DFT results

r2SCAN+rVV10 gives a Cl atom (in Cl3Si; bonded to Si; one of 2 alike) of reacted SiCl4 (split into Cl3Si (on Cu and O) and Cl (on Cu)) on pristine Cu2O(111) (adsorbate coverage of 0.81 per nm²) (remark: another termination may be more stable; the surface is metastable, as it has a lower form; includes a rearrangement of the slab; other products may be lower) a d_Cl-Si of 2.01 Å and a height above the topmost non-hydrogen atom of the adsorbate-free surface of 2.1 Å.

r2SCAN+rVV10 gives a Cl atom (bonded to Si; accepting an H bond from O) of intact adsorbed SiMeCl3 on hydroxylated monoclinic HfO2(-111), with 2.3 terminal OH and 2.3 bridging OH per nm² (coverage 0.76 per nm²) (remark: at best metastable, as a reacted form is lower) a d_Cl-Si of 2.25 Å, a length of the hydrogen bond accepted from oxygen, measured between H and the acceptor of 2.21 Å and a height above the topmost non-hydrogen atom of the adsorbate-free surface of 2.0 Å.

r2SCAN+rVV10 predicts that a Cl atom (bonded to Si) of intact adsorbed SiH2Cl2 on clean β-Si3N4(10-10) surface (adsorbate coverage of 0.76 per nm²) (remark: at best metastable, as a reacted form is lower) has a d_Cl-Si of 2.03 Å and a height above the topmost non-hydrogen atom of the adsorbate-free surface of 4.5 Å.

r2SCAN+rVV10 gives a Cl atom (bonded to Si) of intact adsorbed SiCl4 on AlN(0001) with 75% F coverage relative to the top-layer Al sites (adsorbate coverage of 1.00 per nm²) (remark: the slab has an unscreened polarization field; at best metastable, as a reacted form is lower; a bond of the surface opens) a d_Cl-Si of 1.98 Å and a height above the topmost non-hydrogen atom of the adsorbate-free surface of 2.8 Å.